1. CuGaO2 [R-3m, #166], fixed CuInO2 cell: DFT-r2SCAN mean nearest-neighbour (NN) spacing 1.976 Å, ⟨d⟩ from the Ga site to its 6 NNs 2.148 Å
2. VTaO4 [P-4m2, #115], fixed ScTaO4 cell: DFT-PBE mean nearest-neighbour (NN) spacing 1.998 Å, ⟨d⟩ from the V site to its 4 NNs 2.024 Å
3. BiSb3S6, 2D form: DFT (LDA) mean nearest-neighbour (NN) spacing 2.652 Å, separation of the outermost nuclei along the surface normal 6.494 Å, cell parameter a 3.867 Å, lattice constant b 6.733 Å, average S-site bond length (first coordination sphere) 2.766 Å
4. SnSi2C3 [P3m1, #156], -3% biaxial strain in (0001), no Poisson relaxation: DFT-PBE mean nearest-neighbour (NN) spacing 1.813 Å, shortest bond length from Si to its first coordination sphere 1.822 Å, maximum distance from Si to its first-shell neighbors 1.940 Å
5. Pb2Si3C5 [R3m, #160], fixed Sn2Si3C5 cell: DFT-PBEsol mean nearest-neighbour (NN) spacing 1.936 Å, ⟨d⟩ from the Pb site to its 4 NNs 2.139 Å
6. LiBSiO4 [I-4], on the lattice of LiBGeO4: DFT-PBE mean nearest-neighbour (NN) spacing 1.606 Å, ⟨d⟩ from the Si site to its 4 NNs 1.655 Å
7. ordered RuGe0.25Si0.75 [P2_1, #4], fixed Co4GeSi3 cell: DFT-PBE mean nearest-neighbour (NN) spacing 2.319 Å, ⟨d⟩ from the Ru site to its 13 NNs 2.564 Å
8. demicheleite-(Br) (BiSBr), +2% biaxial strain in (010), no Poisson relaxation: PBE+D3(BJ) mean nearest-neighbour (NN) spacing 2.763 Å, shortest bond length from Bi to its first coordination sphere 2.625 Å, maximum distance from Bi to its first-shell neighbors 3.040 Å
9. PtAuIn2Ge2 [R-3m, #166], fixed PtAuHg2Ge2 cell: DFT-PBE mean nearest-neighbour (NN) spacing 2.732 Å, ⟨d⟩ from the In site to its 7 NNs 2.960 Å
10. BeY2As2Te [P-6m2], on the lattice of BeLa2As2Te: DFT-PBEsol mean nearest-neighbour (NN) spacing 2.589 Å, ⟨d⟩ from the Y site to its 3 NNs 2.893 Å
11. ordered TiSi0.5Ge1.5 [Cm, #8], fixed Sn2SiGe3 cell: DFT-r2SCAN mean nearest-neighbour (NN) spacing 2.574 Å, ⟨d⟩ from the Ti site to its 4 NNs 2.670 Å
12. BaCdC2O6 [R-3m], on the lattice of BaMgC2O6: DFT-PBEsol mean nearest-neighbour (NN) spacing 1.526 Å, ⟨d⟩ from the Cd site to its 6 NNs 2.168 Å
13. ZnPbO2 [P4mm, #99], uniaxially strained by +1.6% along [110], zero transverse strain: rev-vdW-DF2 mean nearest-neighbour (NN) spacing 2.130 Å, shortest bond length from Pb to its first coordination sphere 2.382 Å, maximum distance from Pb to its first-shell neighbors 2.382 Å
14. MgCdSn2O6 [R3, #146], +1.5% biaxial strain in (10-10), no Poisson relaxation: DFT-PBEsol mean nearest-neighbour (NN) spacing 2.087 Å, shortest bond length from Sn to its first coordination sphere 2.061 Å, maximum distance from Sn to its first-shell neighbors 2.148 Å
15. TaMoCN [P3m1], +3.6% shear strain between [0001] and [1-100]: DFT-PBE mean nearest-neighbour (NN) spacing 2.176 Å, shortest bond length from N to its first coordination sphere 2.183 Å, maximum distance from N to its first-shell neighbors 2.328 Å
16. GeTiO4 [Cmmm, #65], fixed GeSiO4 cell: DFT-PBE mean nearest-neighbour (NN) spacing 1.849 Å, ⟨d⟩ from the Ti site to its 6 NNs 1.885 Å